Calculated properties

According to r2SCAN+rVV10, a surface Hf atom (bonded to 5 F and O, and to O of the adsorbate; 0.8 Å below the adsorbate-free surface's top heavy atom) beside intact adsorbed acetylacetone (enol) on fluorinated (1̄11) facet of m-HfO₂ (θ_F = 18.3 nm⁻²) (0.76 nm⁻² coverage) (remark: the surface is metastable, as it has a lower form; a bond of the surface opens) has a minimum bond distance r_min(Hf–F) of 1.96 Å, a longest Hf–F bond length of 2.21 Å, a length of the Hf–O bond of 2.23 Å and a Hf(surface)-O(adsorbate) bond distance of 1.98 Å.